At the r2SCAN level, FeCoNi$_{4}$ (Pmm2) shows a calculated band gap of 0.00 eV.

According to HSE12s, MgZn$_{3}$Zr$_{4}$Rh$_{4}$ (I4mm) (-1.6% uniaxial strain along [001]) has a calculated band gap of 0.00 eV.